Task: estimate the DFT-PBE result for a sheet of ZrHf3SSe7 [Cm] (2 layers thick).
Answer: reciprocal of the direction-averaged inverse hole effective mass 0.188 mₑ

Q: What does LAK give for VSn3O8 [Immm] (remark: doubtful)?
A: The reciprocal of the direction-averaged inverse hole effective mass is 3.444 mₑ.

Q: What does DFT-PBEsol give for Bi4Ca8SO [Cmmm]?
A: The reciprocal of the direction-averaged inverse hole effective mass is 0.184 mₑ and the energy of mixing ΔE_mix (reference states: Ca4Bi2O and Ca4Bi2S, both in space group I4/mmm) is -14.23 meV atom⁻¹.

Q: What does PBE+D3(BJ) give for CsKSnCl6 [F-43m] (remark: doubtful)?
A: The reciprocal of the direction-averaged inverse hole effective mass is 1.872 mₑ.

Q: What does AM05 give for InGa2Al2SbAs4 [Cm] (remark: doubtful: the gap is so narrow that the bands may be inverted)?
A: The reciprocal of the direction-averaged inverse hole effective mass is 0.068 mₑ.

Q: What does PBE+D3(BJ) give for Ga2TeSe [Cm]?
A: The reciprocal of the direction-averaged inverse hole effective mass is 0.296 mₑ.

Q: What does PBE+D3(BJ) give for a sheet of W2MoS6 [Cm] (1 monolayer)?
A: The reciprocal of the direction-averaged inverse hole effective mass is 0.478 mₑ.

Task: estimate the DFT-PBEsol result for PbSnCl4 [Pmn21] (remark: doubtful).
Answer: reciprocal of the direction-averaged inverse hole effective mass 2.804 mₑ

Q: What does PBE+D3(BJ) give for a sheet of ZrHf3S8 [P-3m1] (2 layers thick)?
A: The reciprocal of the direction-averaged inverse hole effective mass is 0.258 mₑ.

Task: estimate the DFT (LDA) result for CdCaY4Se8 [F-43m].
Answer: reciprocal of the direction-averaged inverse hole effective mass 0.469 mₑ

Task: estimate the DFT (LDA) result for Cd4Se2STe [Pm] (remark: doubtful: the gap is so narrow that the bands may be inverted).
Answer: reciprocal of the direction-averaged inverse hole effective mass 0.109 mₑ

Task: estimate the DFT (LDA) result for a sheet of arsenic(III) selenide (As2Se3) [C2/m] (1 monolayer).
Answer: reciprocal of the direction-averaged inverse hole effective mass 0.370 mₑ